Computed values

Formula; Symmetry; Case; Theory; Result
carbon (C); No. 227; substitutional Ru impurity, charge +1, spin 1/2, about D2d symmetry, nucleus: C with 4 C at 1.52 to 1.56 Å, 2.57 Å from the atom with the most spin, mean of 4 alike; HSE; "¹³C Fermi contact term a 30.3 MHz; axial component b of the carbon-13 hyperfine tensor (A∥ = a + 2b) 3.98 MHz; atomic spin population (Voronoi partitioning) 0.028 electrons; site-projected net spin of s character (PAW sphere) 0.005 electrons; local p-channel spin population (PAW-sphere projection) 0.018 electrons"
4H-SiC; P63mc; As on Si's site next to Ti on Si's site, 4H polytype, charge 0, spin 1/2, on the hexagonal site of Si and the quasi-cubic site of Si, about Cs symmetry, nucleus: C with 3 Si at 1.89 to 1.91 Å and 1 As at 1.94 Å, 4.96 Å from the atom with the most spin; PBEsol on HSE06 geometries; "¹³C Fermi contact term a 15.4 MHz; axial component b of the carbon-13 hyperfine tensor (A∥ = a + 2b) 2.04 MHz; atomic spin population (Voronoi partitioning) 0.022 electrons"